Calculated properties

We ran r2SCAN+rVV10 on the reaction O-H* + O-SiF3* → (O)2SiF2* + HF (later ligand exchange; following O-H* + SiF4 → O-SiF3* + HF; the grafted Si is bonded to one O of the surface) on amorphous SiO2 surface with an OH density of 4.1 nm⁻² (1.45 nm² cell) (remark: one patch of a glass that a learned potential made) and found that its new Si-O bond length in the product is 1.62 Å and its new H-O bond length in the product is 0.96 Å.